{"compound": "Ni diffusion in bulk fcc Ag", "method": "PBEsol", "remark": "the same calculation in r2SCAN missed its lab check", "energy of substitutional Ni relative to the lowest-energy Ni configuration there [eV]": 0.00, "energy of the Ni–vacancy pair on the Ag lattice sites above the Ni ground-state configuration there [eV]": 0.98, "energy difference between the Ni interstitial or interstitialcy and the most stable state of Ni there [eV]": 2.45}